amorphous InGaO_x (In/Ga = 1/5), Ga atom (neighbours O at 1.81, 1.84 and 1.87 Å; nearest metal Ga at 2.80 Å; 1.69 Å from the defect) with the most spin in its sphere at an O vacancy (charge +1; the missing O was bonded to 3 Ga; nearest metals Ga at 1.7 Å, Ga at 1.9 Å, Ga at 2.3 Å, In at 3.5 Å and Ga at 3.7 Å) by LAK on r2SCAN geometries (remark: a learned potential made the glass; this form is never the stable one in HSE06) → s-projected atomic spin population (PAW sphere) 0.065 electrons, p-electron spin moment of the atom within its PAW sphere 0.096 electrons, l = 2 spin population in the atom's PAW augmentation sphere 0.015 electrons
gas-phase dissociative ionization e⁻ + ZnMe2(NMe3) → ZnMe(NMe3)⁺ + CH3 + 2 e⁻ by B2GP-PLYP-D3(BJ)//ωB97X-D3(BJ) (remark: not checked against measurements) → 0 K thermochemical threshold energy 7.72 eV